First-principles data

Cl₂ on bare θ-TaN(0001) with an Ta outermost layer, coverage 1.12 per nm², reacted: split into 2 × Cl (on Ta), 1 Cl-Cl bond opened
functional: r2SCAN+rVV10
remark: the surface is metastable, as it has a lower form
shortest adsorbate–surface Cl–Ta distance: 2.47 Å